Computed values

Crystal; Space group; Case; Functional; Computed smallest direct gap [eV]
In2GaAlTe4; C2; (100) surface, 17.6 Å film; WC; 0.975
monoclinic TlRbS; C2/m, monoclinic; (110) surface, film thickness 16.8 Å; r2SCAN meta-GGA; 1.705
monoclinic HgK₂Te₂; C2/m, monoclinic; (010) surface, film thickness 3.5 Å; HSE06 hybrid DFT; 2.609
monoclinic SbS₂; C2/m, monoclinic; two-dimensional structure, 1L; DFT-LDA; 1.537